Calculated properties

PtCdAg2 in P4mm / PBEsol / density of states N(E) averaged over approximately E_F ± 0.2 eV: 0.283 states/eV per atom / average Fermi velocity: 10.18 10⁵ m/s / G_Hill: 43.09 GPa / polycrystalline Young's modulus (Hill): 116.8 GPa / elastic constant C11: 203.2 GPa / elastic constant C12: 80.67 GPa
Ni2LiSi in Fm-3m, no. 225 / HSE06 / density of states N(E) averaged over approximately E_F ± 0.2 eV: 0.414 states/eV per atom / average Fermi velocity: 7.183 10⁵ m/s
CuNi4Sc in F-43m, no. 216, under 6 GPa pressure / mBEEF / density of states N(E) averaged over approximately E_F ± 0.2 eV: 0.908 states/eV per atom
AuFe2Zn in P4/mmm / PBEsol / density of states N(E) averaged over approximately E_F ± 0.2 eV: 0.685 states/eV per atom / average Fermi velocity: 2.999 10⁵ m/s / degree of spin polarisation around E_F: -68.30 % / G_Hill: 68.86 GPa / polycrystalline Young's modulus (Hill): 182.5 GPa / elastic constant C11: 220.4 GPa
Hf2C in R-3m, no. 166 / LDA / density of states N(E) averaged over approximately E_F ± 0.2 eV: 0.508 states/eV per atom / average Fermi velocity: 4.082 10⁵ m/s
Mo3B4 in Immm, no. 71 / r²SCAN / density of states N(E) averaged over approximately E_F ± 0.2 eV: 0.409 states/eV per atom
ordered Sr0.5Ca0.5RhGe in P4mm, no. 99 / vdW-DF2 / density of states N(E) averaged over approximately E_F ± 0.2 eV: 0.626 states/eV per atom
Zn2ZrCd in P4/mmm, no. 123 / LDA / density of states N(E) averaged over approximately E_F ± 0.2 eV: 0.459 states/eV per atom / average Fermi velocity: 6.085 10⁵ m/s
Ga3Zn3Hf in R-3m, no. 166 / HSEsol / density of states N(E) averaged over approximately E_F ± 0.2 eV: 0.216 states/eV per atom
BiSbAs2 in R3m, no. 160, -0.5% [1-100] uniaxial strain / r²SCAN+D3(BJ) / density of states N(E) averaged over approximately E_F ± 0.2 eV: 0.154 states/eV per atom / total energy per atom referenced to zero strain: 0.160 meV atom⁻¹ / uniaxial tensile stress (negative in compression): -0.357 GPa
Ga3Rh2Ni in P4/mmm, no. 123 / HSE06 / density of states N(E) averaged over approximately E_F ± 0.2 eV: 0.281 states/eV per atom
Hf3Si2 in P4/mbm, no. 127 / HSE06 / density of states N(E) averaged over approximately E_F ± 0.2 eV: 0.473 states/eV per atom